When the reaction Si-N + H2 → Si-H + H-N of one molecule with one Si-N bond in a-SiCN:H with 39 at.% H (modeled as Si$_{36}$N$_{22}$C$_{28}$H$_{54}$) (at one 1.79 Å bond picked for a low transition state, with the attacked Si bonded to 1 N and 3 C, and the leaving N to 3 Si at angles of 106° and 115° to the bond, in the product) is calculated with r²SCAN+rVV10 (remark: the glass is a bond-switching model), the Si–N distance (attacked atom to leaving atom) is 3.07 Å, the Si–H distance (attacked atom to the molecule's attacking atom) is 1.48 Å, the distance between the attacking H of the molecule and the transferred H is 2.05 Å and the distance of the transferred hydrogen atom from the leaving nitrogen atom is 1.02 Å.